DFT results

| compound | space group | case | functional | average volume per atom [Å3/atom] |
|---|---|---|---|---|
| MoSeO₄ | P2/m, No. 10 | under 7.5 GPa | PET-OMat-S (machine-learned potential) | 11.5 |
| Ag₅CuSn₂ | Pmm2, No. 25 | -3% [100] uniaxial strain | SevenNet-l3i5 (machine-learned potential) | 18.7 |